gas-phase reaction BiMe2(SH) → BiMe2 + SH by PBE0-D3(BJ) -> Bi-S bond length to the leaving ligand in the reactant 2.528 Å, total Wiberg-Mayer bond index to the leaving ligand 0.92, relaxed stretching force constant of the bond being broken 161 N/m, atoms-in-molecules (AIM) charge on the leaving ligand in the reactant -0.43 e, electronic bond dissociation energy without fragment relaxation 266 kJ/mol